Computed values

Crystal & Case & Method & Remark & Bonded O–H distance [Å] & Distance from adsorbate O to the bonded surface Si atom [Å] & H···acceptor distance of the hydrogen bond accepted from O [Å] & Vertical offset Δz from the highest non-H atom of the pre-adsorption surface [Å] \\
\hline
SiO₂(101) (α-cristobalite) with 4.9 Si-H per nm² & O atom (in OH; bonded to H, and to Si of the surface; accepting an H bond from O) of reacted O3 (split into OH (with H from the slab, on Si) and HO2 (with H from the slab, on Si)), coverage 0.61 per nm² & r2SCAN+rVV10 & other products may be lower & 0.96 & 1.64 & 2.03 & 1.0 \\